DFT results

YNi5Ge3 in Pnma
functional: r²SCAN
C11: 261 GPa
C12: 101 GPa
C13: 130 GPa
C22: 241 GPa
C23: 138 GPa
C33: 198 GPa

PdIn8Sn2 in No. 12
functional: r²SCAN
C46: 10.0 GPa

SrLaMnNbO6 in No. 7
functional: r²SCAN+U
C44: 81.8 GPa
C55: 73.8 GPa
C66: 55.0 GPa
C15: 1.4 GPa
C25: -4.0 GPa
C35: 4.9 GPa

La2Zn2N3 in No. 12
functional: r²SCAN
C11: 223 GPa
C12: 71.6 GPa
C13: 86.4 GPa
C22: 239 GPa
C23: 75.6 GPa
C33: 226 GPa

Rh6PtSn in No. 12
functional: r²SCAN
C44: 127 GPa
C55: 89.7 GPa
C66: 122 GPa
C15: -25.2 GPa
C25: -5.6 GPa
C35: 18.1 GPa

Zr4Ge3Si in No. 6
functional: r²SCAN
C11: 278 GPa
C12: 74.8 GPa
C13: 73.5 GPa
C22: 220 GPa
C23: 107 GPa
C33: 220 GPa

CrSn3(PO4)6 in R3
functional: r²SCAN
C11: 125 GPa
C12: 22.0 GPa
C13: 42.9 GPa
C33: 84.4 GPa
C44: 34.8 GPa
C14: -4.6 GPa

TiFeAl5 in No. 123
functional: r²SCAN
C11: 224 GPa
C12: 42.3 GPa
C13: 64.7 GPa
C33: 210 GPa
C44: 81.8 GPa
C66: 69.5 GPa